First-principles data

Ni$_3$CoSi$_4$ [R3, No. 146] by PBEsol → lattice parameter a 6.291 Å, unit-cell edge length c 7.646 Å, mass density 6.602 g/cm³, average nearest-neighbor distance 2.330 Å
Co$_{12}$Y$_2$Ge$_7$ [P-6, No. 174] by PBE → lattice parameter a 9.338 Å, unit-cell edge length c 3.761 Å
InCuTb [P-62m, No. 189], -0.75% (0001) biaxial strain by PBEsol → lattice parameter a 7.298 Å, unit-cell edge length c 3.962 Å, mass density 9.194 g/cm³, average nearest-neighbor distance 2.806 Å, minimum first-shell coordination distance d$_{min}$ of In 2.705 Å, longest In bond length in the first coordination shell 3.295 Å
TaHf$_2$S$_5$Se [Cm, No. 8], -1.5% (001) biaxial strain by PBE+D3(BJ) → lattice parameter a 13.02 Å, lattice parameter b 3.457 Å, unit-cell edge length c 8.451 Å, mass density 7.051 g/cm³, average nearest-neighbor distance 2.496 Å, minimum first-shell coordination distance d$_{min}$ of Ta 2.461 Å
MoHfTi$_2$Si$_4$ [Pmm2, No. 25], 4 GPa by PBE → lattice parameter a 3.579 Å, lattice parameter b 7.531 Å, unit-cell edge length c 4.454 Å, mass density 6.674 g/cm³, average nearest-neighbor distance 2.582 Å, minimum first-shell coordination distance d$_{min}$ of Si 2.557 Å
ZrCu [Cm, No. 8], +1.5% (001) biaxial strain by PBE → lattice parameter a 6.624 Å, lattice parameter b 8.410 Å, unit-cell edge length c 5.239 Å, mass density 7.225 g/cm³, average nearest-neighbor distance 2.665 Å, minimum first-shell coordination distance d$_{min}$ of Zr 2.678 Å [experimental value: unstrained ZrCu (amorphous, metallic glass): density = 7.33 g/cm³]
SnSi$_2$Ge$_3$ [I-4m2, No. 119], -0.75% (001) biaxial strain by PBEsol → lattice parameter a 4.014 Å, unit-cell edge length c 17.30 Å, mass density 4.679 g/cm³, average nearest-neighbor distance 2.443 Å, minimum first-shell coordination distance d$_{min}$ of Si 2.412 Å, longest Si bond length in the first coordination shell 2.423 Å
ZnCdSSe [Pmm2, No. 25], -0.8% uniaxial deformation along [001] by PBE → lattice parameter a 4.087 Å, lattice parameter b 4.138 Å, unit-cell edge length c 5.838 Å, mass density 4.858 g/cm³, average nearest-neighbor distance 2.462 Å, minimum first-shell coordination distance d$_{min}$ of Se 2.485 Å